{"formula": "cesium auride (110) on a gallium antimonide (110) substrate", "xc": "r2SCAN+rVV10", "work of separation W_sep [J m-2]": 0.50, "shortest distance across the interface [Å]": 2.59, "interface dipole (ID) [eV]": -2.31}
{"formula": "C_(Ge,Si) at the NiSi0.5Ge0.5(010)/Si0.5Ge0.5(001) interface", "case": "at a coverage of 1.62 × 10¹⁴ atoms cm⁻²", "xc": "r2SCAN meta-GGA", "remark": "another sort of site lies lower; an idealized interface; this method failed its lab check", "substitutional impurity energy on the germanium site in the bulk region of Si0.5Ge0.5, referenced to the principal interface site [eV]": 0.83, "substitutional impurity energy on the silicon site in the bulk region of Si0.5Ge0.5, referenced to the principal interface site [eV]": 0.82, "dopant energy when replacing germanium in the seventh atomic layer on the Si0.5Ge0.5 side, referenced to the principal interface site [eV]": 0.83, "ΔE vs. main interface site (Si site, 3rd atomic layer of Si0.5Ge0.5) [eV]": 0.63, "energy change on moving the impurity from the main interface site to the Si site in the second atomic layer of Si0.5Ge0.5 [eV]": 0.69, "energy difference ΔE for Ge-site substitution in the first Si0.5Ge0.5 atomic layer, measured from the main interface site [eV]": 0.69}
{"formula": "nickel disilicide (110) on a tantalum arsenide (103) substrate", "xc": "r2SCAN+rVV10", "work of separation W_sep [J m-2]": 1.65, "shortest distance across the interface [Å]": 2.27, "ΔΦ (NiSi2 relative to TaAs) [eV]": -0.19}
{"formula": "Pt2Si(001) contact to Si(001) with phosphorus substituted for silicon at the interface", "case": "at a coverage of 1.69 × 10¹⁴ atoms cm⁻²", "xc": "r2SCAN meta-GGA", "remark": "the contact is strongly strained; an idealized interface; this method failed its lab check", "interface segregation energy E_seg with respect to bulk Si [eV]": -0.23, "energy to transfer the dopant from the Pt2Si interior to the interface [eV]": -1.04, "relative solute energy in bulk Pt2Si (solute in bulk Si taken as zero) [eV]": 0.81}
{"formula": "AlInP2 (100) [zincblende (110)]/copper aluminum diselenide (110) heterostructure", "xc": "r2SCAN+rVV10 with HSE06 band edges", "remark": "not checked against measurements", "VBM of AlInP2 relative to CuAlSe2 [eV]": 0.16, "CBM of AlInP2 relative to CuAlSe2 [eV]": 0.04}
{"formula": "Si(001)/CoSi2(001) heterointerface having a half plane of Co atoms, with Sb atoms occupying Si sites", "case": "at a coverage of 1.69 × 10¹⁴ atoms cm⁻²", "xc": "r2SCAN meta-GGA", "remark": "an idealized interface; this method failed its lab check", "Φ_Bn [eV]": 0.58, "Schottky barrier height for holes [eV]": 0.20}
{"formula": "largely disordered Zr3Cd/a-ZrO2, with 7 interfacial O atoms per nm²", "xc": "r2SCAN meta-GGA", "remark": "a learned potential made the glass; this method failed its lab check", "effective work function (EWF) [eV]": 3.590}
{"formula": "CuZn(110) on MoB(110) (α-MoB structure)", "xc": "r2SCAN+rVV10", "work of separation W_sep [J m-2]": 3.09, "work of adhesion W_ad (at most 2γ_metal) [J m-2]": 3.09, "contact angle [degrees]": 24, "interface spacing [Å]": 1.52}
{"formula": "Pnma NiSi(001) on P42/mnm MgF2(100)", "xc": "r2SCAN+rVV10 with HSE06 band edges", "remark": "this method failed a lab check: a barrier's change between two metals on one substrate", "n-type Schottky barrier height [eV]": 2.36, "p-type Schottky barrier height [eV]": 7.27}
{"formula": "ErMg (100) on a Ga2AsP (100) [zincblende (110)] substrate", "xc": "r2SCAN+rVV10", "remark": "this method failed a lab check: work of separation", "work of separation W_sep [J m-2]": 2.65}
{"formula": "monolayer indium monoselenide/PtTe", "xc": "r2SCAN+rVV10 with HSE06 band edges", "remark": "this method failed a lab check: a barrier's change between two contacts, against spectra", "n-type Schottky barrier height [eV]": 0.684, "p-type Schottky barrier height [eV]": 1.728}
{"formula": "film of niobium on cadmium selenide (0001)", "xc": "r2SCAN with HSE06 band edges", "remark": "this method failed a lab check: a barrier's change between two contacts on one III–V crystal; this method failed a lab check: a barrier's change between two nitrides or other such compounds on Si or Ge", "n-type Schottky barrier height [eV]": -0.38, "p-type Schottky barrier height [eV]": 1.79}
{"formula": "film of Ti2Pd3 on 3C-SiC (110)", "xc": "r2SCAN with HSE06 band edges", "remark": "this method failed its lab check", "n-type Schottky barrier height [eV]": 0.52, "p-type Schottky barrier height [eV]": 1.70}
{"formula": "As-doped type-B CoSi2/Si(111) interface (As on Si site)", "case": "at a coverage of 1.95 × 10¹⁴ atoms cm⁻²", "xc": "r2SCAN meta-GGA", "remark": "the contact is strongly strained; an idealized interface; this method failed its lab check", "energy on the substitutional site in the interior of Si relative to the main interface site [eV]": 0.79, "substitutional dopant energy in the sixth silicon atomic layer from the interface, referenced to the primary interface site [eV]": 0.70, "energy difference ΔE (substitutional site in the 3rd Si atomic plane minus main interfacial site) [eV]": 0.54, "ΔE (substituting for Si in Si atomic layer 2, relative to the main interface site) [eV]": 0.00, "energy on the substitutional site in the first atomic layer of Si relative to the main interface site [eV]": 0.42, "energy difference ΔE for Si-site substitution in the first CoSi2 atomic layer, measured from the main interface site [eV]": 0.84}
{"formula": "Pca21 HfO2(110) on Fm-3m Cs2ZrCl6(110)", "xc": "r2SCAN+rVV10 with HSE06 band edges", "VBM of HfO2 relative to Cs2ZrCl6 [eV]": 0.77, "CBM of HfO2 relative to Cs2ZrCl6 [eV]": 1.89}
{"formula": "film of Hf3Ge2 on InAlAs2 (110)", "xc": "r2SCAN with HSE06 band edges", "remark": "this method failed its lab check", "n-type Schottky barrier height [eV]": 0.62, "p-type Schottky barrier height [eV]": 0.74}